Simulation summary

compound & system & functional & remark & result \\
\hline
Cu substituting for Co at the coincidence interface of Si-terminated CoSi2(111) with N-terminated WC-type TaN(0001) & one solute atom per 0.86 nm², matched at 7:12 surface cells, rotated by 10.9°, TaN strained by -2.2% and -2.2% & DFT (PBEsol) & the same calculation in r2SCAN missed its lab check; an idealized interface, with no sites tried inside the TaN; a lower structure may exist; the clean interface may be only metastable; the conductor would break within itself first; the fracture surfaces are metastable & Rice-Wang change in the work of separation per solute atom (negative if embrittling) (solute on the CoSi2 fracture surface) -0.35 eV \\
chlorine substituted for aluminum at the coincidence-site-lattice (CSL) interface of Al$_3$Sc(111) and Ru(0001) & one solute atom per 0.87 nm², matched at 3:13 surface cells, rotated by 16.1°, Ru strained by 2.7% and 2.7% & RPBE & the same calculation in r2SCAN missed its lab check; an idealized interface, with no sites tried inside the Ru; the two sides sheared, so it depends on the coverage; the conductor would break within itself first & Rice-Wang change in the work of separation per solute atom (negative if embrittling) (solute on the Al3Sc fracture surface) -2.24 eV \\
N at the Σ13 (31-40)[0001] symmetric tilt grain boundary in hcp Ru & one solute atom per 0.83 nm² & r2SCAN meta-GGA & only its sign was checked against measurements; the host has moments that may be an artifact & Rice-Wang change in the work of separation per solute atom (negative if embrittling) (solute left where the cleavage finds it) -1.01 eV; change in the work of separation per area (solute left where the cleavage finds it) -0.19 J/m² \\
Cl at the fcc Cu Σ13 (510)[001] symmetric tilt boundary & one solute atom per 0.98 nm² & RPBE & only its sign in r2SCAN was checked against measurements & Rice-Wang change in the work of separation per solute atom (negative if embrittling) (solute left where the cleavage finds it) -2.59 eV \\
fluorine at the Σ17 (530)[001] symmetric tilt boundary of bcc Mo & one solute atom per 0.87 nm² & RPBE & only its sign in r2SCAN was checked against measurements & Rice-Wang change in the work of separation per solute atom (negative if embrittling) (solute at its most stable site on either fracture surface) -3.49 eV \\
interstitial C at the metastable form of the coincidence interface of Si-terminated NiSi2(111) with N-terminated TiN(111) & one solute atom per 0.88 nm², matched at 7:12 surface cells, rotated by 10.9°, TiN strained by -2.8% and -2.8% & r2SCAN meta-GGA & this method missed its lab check; an idealized interface, with no sites tried inside the TiN; the clean interface may be only metastable; the conductor would break within itself first; the fracture surfaces are metastable & Rice-Wang change in the work of separation per solute atom (negative if embrittling) (solute on the NiSi2 fracture surface) 0.25 eV; change in the work of separation per area (solute on the NiSi2 fracture surface) 0.05 J/m² \\
substitutional Sn at the Al site of the Σ5 (310)[001] symmetric tilt grain boundary in CsCl-type RuAl & one solute atom per 0.84 nm² & DFT (PBEsol) & not checked against measurements & Rice-Wang change in the work of separation per solute atom (negative if embrittling) (solute left where the cleavage finds it) -0.84 eV \\
Al substituting for Ti at the coincidence interface of C54 TiSi2(001) with Ru(0001) & one solute atom per 0.79 nm², matched at 1:3 surface cells, rotated by 29.9°, Ru strained by 2% and 1.4%, with a the shortest axis and c the longest & RPBE & the same calculation in r2SCAN missed its lab check; an idealized interface, with no sites tried inside the Ru; the conductor would break within itself first & Rice-Wang change in the work of separation per solute atom (negative if embrittling) (solute on the TiSi2 fracture surface) -0.27 eV \\
Cl on the Si site at the (101) twin boundary in C54 TiSi$_2$ & one solute atom per 0.80 nm², with a the shortest axis and c the longest & RPBE & not checked against measurements & Rice-Wang change in the work of separation per solute atom (negative if embrittling) (solute left where the cleavage finds it) -3.40 eV \\
H_i at the tetragonal MoSi$_2$(110)/Ta-terminated WC-type TaN(0001) coincidence-lattice interface & one solute atom per 0.71 nm², matched at 4:9 surface cells, rotated by 0.1°, TaN strained by 2.8% and 2.5% & RPBE & the same calculation in r2SCAN missed its lab check; an idealized interface, with no sites tried inside the TaN; the conductor would break within itself first & Rice-Wang change in the work of separation per solute atom (negative if embrittling) (solute on the MoSi2 fracture surface) -0.40 eV \\
interstitial N at the coincidence interface of Pnma NiSi(010) with Ta-terminated WC-type TaN(0001) & one solute atom per 1.42 nm², matched at 5:19 surface cells, rotated by 7.4°, TaN strained by 3.5% and -3% & r2SCAN meta-GGA & this method missed its lab check; an idealized interface, with no sites tried inside the TaN; the host has moments that may be an artifact; the conductor would break within itself first & Rice-Wang change in the work of separation per solute atom (negative if embrittling) (solute on the NiSi fracture surface) 0.54 eV; change in the work of separation per area (solute on the NiSi fracture surface) 0.06 J/m² \\
interstitial nitrogen at the commensurate interface between tetragonal-phase WSi$_2$(110) and silicon-terminated 3C-SiC(111) & one solute atom per 0.71 nm², matched at 4:9 surface cells, rotated by 0.2°, SiC strained by -1.7% and -2.5% & RPBE & the same calculation in r2SCAN missed its lab check; an idealized interface, with no sites tried inside the SiC & Rice-Wang change in the work of separation per solute atom (negative if embrittling) (solute on the WSi2 fracture surface) -0.57 eV \\
Cu at the Σ7 (321)[-111] symmetric tilt grain boundary in fcc Rh & one solute atom per 0.81 nm² & r2SCAN meta-GGA & only its sign was checked against measurements; the host has moments that may be an artifact & Rice-Wang change in the work of separation per solute atom (negative if embrittling) (solute at its most stable site on either fracture surface) -0.54 eV; change in the work of separation per area (solute at its most stable site on either fracture surface) -0.11 J/m² \\
P on the Cu site at the (112)[1-10] symmetric tilt grain boundary in θ-CuAl$_2$ & one solute atom per 0.83 nm² & RPBE & not checked against measurements; the fracture surfaces are metastable & Rice-Wang change in the work of separation per solute atom (negative if embrittling) (solute left where the cleavage finds it) -0.94 eV \\
Zn substitution for Si at the (112)[1-10] symmetric tilt GB in C11b-type MoSi$_2$ & one solute atom per 0.82 nm² & r2SCAN meta-GGA & not checked against measurements & Rice-Wang change in the work of separation per solute atom (negative if embrittling) (solute at its most stable site on either fracture surface) -0.11 eV; change in the work of separation per area (solute at its most stable site on either fracture surface) -0.02 J/m²; free-surface segregation energy from a substitutional site in bulk MoSi2 (negative if bound) (solute at its most stable site on either fracture surface) -0.37 eV \\
C at the Ru(0001)/Si-terminated 3C-SiC(111) coincidence interface & one solute atom per 0.76 nm², matched at 4:3 surface cells, rotated by 30°, SiC strained by 1.4% and 1.4% & r2SCAN meta-GGA & this method missed its lab check; an idealized interface, with no sites tried inside the SiC & Rice-Wang change in the work of separation per solute atom (negative if embrittling) (solute on the Ru fracture surface) -1.08 eV; change in the work of separation per area (solute on the Ru fracture surface) -0.23 J/m² \\
Co substituting for Al at the Σ3 (111)[1-10] symmetric tilt grain boundary in CsCl-type RhAl & one solute atom per 0.61 nm² & r2SCAN meta-GGA & not checked against measurements; the fracture surfaces are metastable & Rice-Wang change in the work of separation per solute atom (negative if embrittling) (solute at its most stable site on either fracture surface) 0.36 eV; change in the work of separation per area (solute at its most stable site on either fracture surface) 0.09 J/m²; free-surface segregation energy from a substitutional site in bulk RhAl (negative if bound) (solute at its most stable site on either fracture surface) 0.09 eV \\
interfacial Zn in the Mo(110)/Al$_2$O$_3$(0001) coincidence interface (alpha polymorph of Al$_2$O$_3$, Al-terminated) & one solute atom per 0.77 nm², matched at 11:4 surface cells, rotated by 7.1°, Al2O3 strained by 2.4% and -3.9% & r2SCAN meta-GGA & this method missed its lab check; an idealized interface, with no sites tried inside the Al2O3; the cell's two interfaces act on each other across the thin layer & Rice-Wang change in the work of separation per solute atom (negative if embrittling) (solute on the Mo fracture surface) -0.45 eV; change in the work of separation per area (solute on the Mo fracture surface) -0.09 J/m² \\
Al at the coincidence interface of Ir(111) with Si-terminated 3C-SiC(111) & one solute atom per 0.77 nm², matched at 4:3 surface cells, rotated by 30°, SiC strained by 1.9% and 1.9% & DFT (PBEsol) & the same calculation in r2SCAN missed its lab check; an idealized interface, with no sites tried inside the SiC; the conductor would break within itself first; includes a transfer of charge that parted faces wouldn't have & Rice-Wang change in the work of separation per solute atom (negative if embrittling) (solute on the SiC fracture surface) 0.23 eV \\
interstitial oxygen at the (310)[001] Σ5 symmetric tilt grain boundary of fluorite CoSi$_2$ & one solute atom per 0.89 nm² & DFT (PBEsol) & not checked against measurements; the fracture surfaces are metastable & Rice-Wang change in the work of separation per solute atom (negative if embrittling) (solute at its most stable site on either fracture surface) -1.21 eV \\
Co at the Cu(111)/Ta-terminated rock-salt TaN(111) coincidence interface & one solute atom per 0.72 nm², matched at 13:9 surface cells, rotated by 13.9°, TaN strained by -2.3% and -2.3% & RPBE & the same calculation in r2SCAN missed its lab check; an idealized interface, with no sites tried inside the TaN; the partner has distorted; the conductor would break within itself first & Rice-Wang change in the work of separation per solute atom (negative if embrittling) (solute on the Cu fracture surface) 0.39 eV \\
silver at the coincidence-lattice interface of copper (111) with the nitrogen-terminated (111) face of TiN & one solute atom per 0.66 nm², matched at 4:3 surface cells, rotated by 30°, TiN strained by -2.4% and -2.4% & RPBE & the same calculation in r2SCAN missed its lab check; an idealized interface, with no sites tried inside the TiN & Rice-Wang change in the work of separation per solute atom (negative if embrittling) (solute on the Cu fracture surface) -0.44 eV \\
hydrogen at the coincidence-lattice interface of molybdenum (110) with the tantalum-terminated (0001) face of WC-type TaN & one solute atom per 1.05 nm², matched at 15:14 surface cells, rotated by 0.4°, TaN strained by 1.4% and -0.7% & r2SCAN meta-GGA & this method missed its lab check; an idealized interface, with no sites tried inside the TaN; the host has moments that may be an artifact & Rice-Wang change in the work of separation per solute atom (negative if embrittling) (solute on the Mo fracture surface) -0.57 eV; change in the work of separation per area (solute on the Mo fracture surface) -0.09 J/m² \\
sulfur at the coincidence interface of rhodium (111) with silicon-terminated 3C-SiC(111) & one solute atom per 0.75 nm², matched at 4:3 surface cells, rotated by 30°, SiC strained by 0.7% and 0.7% & DFT (PBEsol) & the same calculation in r2SCAN missed its lab check; an idealized interface, with no sites tried inside the SiC; the conductor would break within itself first; includes a transfer of charge that parted faces wouldn't have & Rice-Wang change in the work of separation per solute atom (negative if embrittling) (solute on the SiC fracture surface) -3.09 eV \\
Al substituting for Ti at the coincidence interface of C54 TiSi2(001) with Ta-terminated WC-type TaN(0001) & one solute atom per 1.38 nm², matched at 7:19 surface cells, rotated by 4.2°, TaN strained by -1.2% and -1.8%, with a the shortest axis and c the longest & DFT (PBEsol) & the same calculation in r2SCAN missed its lab check; an idealized interface, with no sites tried inside the TaN; the conductor would break within itself first & Rice-Wang change in the work of separation per solute atom (negative if embrittling) (solute on the TaN fracture surface) 0.09 eV \\
N solute at the Σ7(321)[-111] STGB of fcc Ir & one solute atom per 0.83 nm² & r2SCAN meta-GGA & only its sign was checked against measurements & Rice-Wang change in the work of separation per solute atom (negative if embrittling) (solute at its most stable site on either fracture surface) -2.15 eV; change in the work of separation per area (solute at its most stable site on either fracture surface) -0.42 J/m² \\
phosphorus segregated at the Mo(001)∥TiN(001) coincidence interface & one solute atom per 0.79 nm², matched at 8:9 surface cells, rotated by 45°, TiN strained by -0.7% and -0.7% & RPBE & the same calculation in r2SCAN missed its lab check; an idealized interface, with no sites tried inside the TiN & Rice-Wang change in the work of separation per solute atom (negative if embrittling) (solute on the Mo fracture surface) -0.88 eV \\
Mo at the Cu(111)/β-Si$_3$N$_4$(0001) coincidence interface & one solute atom per 0.50 nm², matched at 9:1 surface cells, rotated by 0°, Si3N4 strained by -0.3% and -0.3% & DFT (PBEsol) & the same calculation in r2SCAN missed its lab check; an idealized interface, with no sites tried inside the Si3N4; the conductor would break within itself first; the fracture surfaces are metastable; includes a transfer of charge that parted faces wouldn't have & Rice-Wang change in the work of separation per solute atom (negative if embrittling) (solute on the Si3N4 fracture surface) -0.27 eV \\
oxygen at the coincidence-lattice interface of rhodium (111) with the nitrogen-terminated (0001) face of WC-type TaN & one solute atom per 1.00 nm², matched at 16:13 surface cells, rotated by 13.9°, TaN strained by 1.5% and 1.5% & DFT (PBEsol) & the same calculation in r2SCAN missed its lab check; an idealized interface, with no sites tried inside the TaN; the fracture surfaces are metastable & Rice-Wang change in the work of separation per solute atom (negative if embrittling) (solute on the TaN fracture surface) -3.38 eV \\
Al(O) Σ11 (113)/[1-10] symmetric tilt grain boundary, fcc Al host with O at the boundary & one solute atom per 0.93 nm² & DFT (PBEsol) & only its sign in r2SCAN was checked against measurements & Rice-Wang change in the work of separation per solute atom (negative if embrittling) (solute left where the cleavage finds it) -0.39 eV \\
Co solute at the Cu(111)∥BLG coincidence-lattice interface & one solute atom per 0.66 nm², matched at 12:13 surface cells, rotated by 16.1°, graphene strained by -1.5% and -1.5% & r2SCAN+rVV10 & the same calculation in r2SCAN missed its lab check; an idealized interface, with no sites tried inside the graphene & Rice-Wang change in the work of separation per solute atom (negative if embrittling) (solute on the Cu fracture surface) 0.00 eV; change in the work of separation per area (solute on the Cu fracture surface) 0.00 J/m² \\
Mn substituting for Al at the Σ5 (310)[001] symmetric tilt grain boundary in L12 Al3Sc & one solute atom per 1.06 nm² & r2SCAN meta-GGA & not checked against measurements & Rice-Wang change in the work of separation per solute atom (negative if embrittling) (solute at its most stable site on either fracture surface) 0.73 eV; change in the work of separation per area (solute at its most stable site on either fracture surface) 0.11 J/m²; free-surface segregation energy from a substitutional site in bulk Al3Sc (negative if bound) (solute at its most stable site on either fracture surface) -0.39 eV \\